DFT results

HSE predicts that N on Si's site near the interface of SiO2 on the polar faces of 4H-SiC (0.6 Å into the 4H-SiC from interface 2, the C face, (000-1), of 4H-SiC against SiO2, at a site bonded to 4 C) (remark: one site in one model; one charge is only metastable; includes a wider rearrangement of the stack; this method missed its lab check) has a -1/-2 CTL referenced to the 4H-SiC VBM of 4.35 eV, an ε(-1/-2) relative to the conduction band minimum of 4H-SiC, measured downward of -1.21 eV, a (-1/-2) charge transition level above the VBM of amorphous SiO2 of 6.70 eV, an E_CBM(a-SiO2) − ε(-1/-2) of 0.77 eV, a -1/-3 CTL referenced to the 4H-SiC VBM of 4.19 eV and an ε(-1/-3) relative to the conduction band minimum of 4H-SiC, measured downward of -1.06 eV.